Simulation summary

Q: What does DD-PBE0 on HSE06 geometries give for a sulfur–iron defect pair (S_N–Fe_Ga) in wurtzite GaN (charge +1, spin 5/2, about C3v symmetry, nucleus: Ga with 3 N at 1.91 Å and 1 S at 2.26 Å, 3.75 Å from the atom with the most spin, mean of 3 alike) (remark: the isotropic part lacks core polarization)?
A: The A_iso(⁶⁹Ga) is -2.21 MHz and the anisotropic part (A∥ − a_iso)/2 of the ⁶⁹Ga hyperfine interaction is 0.64 MHz.

Task: estimate the r2SCAN on HSE06 geometries result for a sulfur–carbon defect pair (S_O–C_O) in beta-Ga₂O₃ (charge +1, spin 1/2, on the O site with 3 Ga at a mean 1.91 Å and the O site with 3 Ga at a mean 1.91 Å, about C1 symmetry, nucleus: Ga with 3 O at 1.80 to 1.82 Å and 1 S at 2.23 Å, 3.14 Å from the atom with the most spin) (remark: this charge is never the stable one; the isotropic part lacks core polarization; in a test radical the isotropic part was over 25% off the all-electron value).
Answer: A_iso(⁶⁹Ga) 37.1 MHz and anisotropic part (A∥ − a_iso)/2 of the ⁶⁹Ga hyperfine interaction 3.34 MHz